Formula & Space group & Case & Method & Remark & Harmonic mean of the directional hole effective masses [mₑ] \\
\hline
CdZnTe2 & P3m1 & - & PBEsol & - & 0.181 \\
VTaSe$_{5}$ & #6 & -1% (001) biaxial strain & LDA & doubtful: the gap is so narrow that the bands may be inverted & 1.468 \\